Ca2Pd3Sn2 (space group R3m), point defect Na_{Ca} (11-fold site), 25% Na-doped by HSE06 → density of states within about 0.4 eV of the Fermi level 0.392 states/eV per atom
BaIrNiSi2 (space group I-4m2) by HISS → density of states within about 0.4 eV of the Fermi level 0.395 states/eV per atom
MgSc14Hf (space group P4/mmm), point defect V_{Sc}^0 (site 4 of 5), 32 atoms per supercell by HSE06 → density of states within about 0.4 eV of the Fermi level 1.207 states/eV per atom
Ta2Mo13 (space group P-1) by r²SCAN → density of states within about 0.4 eV of the Fermi level 0.518 states/eV per atom
CuNb2Se6, point defect S_{Se} (site 2 of 3) in a sheet, 1 of 18 replaced by PBEsol → density of states within about 0.4 eV of the Fermi level 0.352 states/eV per atom
TaNb2C3 (space group C2/m), point defect Si_{C} (site 1 of 2), 1 of 18 replaced by HSE06 → density of states within about 0.4 eV of the Fermi level 0.273 states/eV per atom
Mg2NiAl3 (space group P6_3/mmc), point defect Ca_{Mg}, 25% Ca-doped by LDA → density of states within about 0.4 eV of the Fermi level 0.371 states/eV per atom
ZrTi3Ru2 (space group P4/mmm) by optB88-vdW → density of states within about 0.4 eV of the Fermi level 0.779 states/eV per atom
4Ha-NbSe2, point defect Sn_{Nb} (site 1 of 3), 1 of 16 replaced by optPBE-vdW (remark: doubtful: the cells may differ in a second way, such as a distortion that only some of them made, so their differences needn't come from the stated change) → density of states within about 0.4 eV of the Fermi level 0.728 states/eV per atom
HfZr2PdNiCuAl3 (space group Pm) by PBEsol → density of states within about 0.4 eV of the Fermi level 0.615 states/eV per atom, energy of mixing from Zr3PdNiCuAl3 and Hf3PdNiCuAl3 in the P-6 structure -0.586 meV/atom
Sr2Ru2As2N (space group C2/m), point defect Ge_{As}, 1 of 8 replaced by r2SCAN+SOC → density of states within about 0.4 eV of the Fermi level 0.475 states/eV per atom
GeSi6C6Sn (space group Cm) by r2SCAN+SOC → density of states within about 0.4 eV of the Fermi level 0.073 states/eV per atom
Ti2As (space group P31m), neutral As vacancy (site 2 of 2), 54-atom cell by r2SCAN+D3(BJ) → density of states within about 0.4 eV of the Fermi level 0.769 states/eV per atom
Cu2GeS3 (space group Imm2), point defect Cl_{S} (next to 3 Cu and 1 Ge), 1 of 15 replaced by LDA → density of states within about 0.4 eV of the Fermi level 0.226 states/eV per atom
WB (space group C2/c), In substituting for W, 1 in 14 by r2SCAN+rVV10+SOC → density of states within about 0.4 eV of the Fermi level 0.354 states/eV per atom
full-Heusler Co2FeAl, substitutional vanadium on the cobalt site, 1 of 16 replaced by r²SCAN (remark: doubtful) → density of states within about 0.4 eV of the Fermi level 0.402 states/eV per atom, spin polarisation near the Fermi level -8.82 %, net spin moment of the cell 36.4 μB, largest spin moment on one atom 2.977 μB
CrPdAs (space group P-62m) by r2SCAN+SOC → density of states within about 0.4 eV of the Fermi level 0.244 states/eV per atom, largest spin moment on one atom 3.340 μB, largest orbital moment on one atom, in size 0.013 μB
Hf2RuRh (space group Fm-3m), point defect Pd_{Rh}, 1 of 8 replaced by AM05 → density of states within about 0.4 eV of the Fermi level 0.729 states/eV per atom
La2Ni3RhGe4 (space group C222), point defect As_{Ge} (site 1 of 3), 1 of 12 replaced by r2SCAN+SOC → density of states within about 0.4 eV of the Fermi level 0.591 states/eV per atom
V3Rh5 (space group Amm2), neutral vanadium-on-rhodium antisite defect (site 3 of 3), 32 atoms per supercell by PBEsol → density of states within about 0.4 eV of the Fermi level 1.072 states/eV per atom
Nb2Co3Ge (space group P63/mmc) by v2-sregTM → density of states within about 0.4 eV of the Fermi level 1.159 states/eV per atom
Hf2ZrSeTe5 (space group P3m1), point defect Ta_{Hf} (next to 6 Te), 1 of 8 replaced by SOGGA → density of states within about 0.4 eV of the Fermi level 0.315 states/eV per atom
BaZn2GaP (space group I4mm), point defect Ga_{Zn}^0, 25 atoms per supercell by HSE06 → density of states within about 0.4 eV of the Fermi level 0.137 states/eV per atom
Sc4Pd2Al (space group R-3m), neutral Pd vacancy, 28-atom cell by PBEsol → density of states within about 0.4 eV of the Fermi level 0.951 states/eV per atom